{"compound": "YbAu2", "space_group": "No. 191", "method": "HSE12s", "remark": "4f levels left out", "theoretical band gap [eV]": 0.00}
{"compound": "NaCl-type mercury(II) selenide", "system": "under 4.5 GPa pressure", "method": "rSCAN", "theoretical band gap [eV]": 0.00, "experiment": "HgSe (F-43m) at ambient pressure: band gap = 0.0 eV (zero-gap material)"}
{"compound": "Ge2As2Te5", "space_group": "P-3m1", "system": "+0.5% uniaxial strain along [0001]", "method": "r2SCAN+rVV10", "theoretical band gap [eV]": 0.33}
{"compound": "Rb3SiTe3", "space_group": "No. 12", "system": "lattice parameters set to K3SiTe3 values", "method": "sX-LDA", "theoretical band gap [eV]": 2.16}
{"compound": "Ca8Ni3Pt", "space_group": "No. 6", "system": "uniaxial strain ∥ [001]: -1.6%", "method": "v2-sregTM", "theoretical band gap [eV]": 0.00}
{"compound": "gallium iron oxide (FeGaO3)", "space_group": "No. 194", "system": "AFM ↑↓↑↓", "method": "r2SCAN-L", "theoretical band gap [eV]": 0.56, "experiment": "FeGaO3 (Pna21): band gap = 2.3 eV (approximate value)"}
{"compound": "CsSr2BiO5", "space_group": "No. 71", "method": "HSE", "theoretical band gap [eV]": 2.86}
{"compound": "Sc2Zr3Co2", "space_group": "C2/m", "method": "HSE", "theoretical band gap [eV]": 0.00}
{"compound": "BeCu2GeS4", "space_group": "C2", "method": "GGA-PBEsol", "remark": "doubtful: it relaxed to a cell whose proportions differ from the given one's by over 8%", "theoretical band gap [eV]": 0.98}
{"compound": "Co3Ag3Cu", "space_group": "No. 8", "method": "r²SCAN", "theoretical band gap [eV]": 0.00}
{"compound": "CTe2", "space_group": "Pbcn", "method": "DD-r2SCANH", "theoretical band gap [eV]": 2.00}
{"compound": "GaAl2Se3", "space_group": "No. 12", "system": "lattice parameters set to GaAl2Te3 values", "method": "DFT-LDA", "theoretical band gap [eV]": 0.97}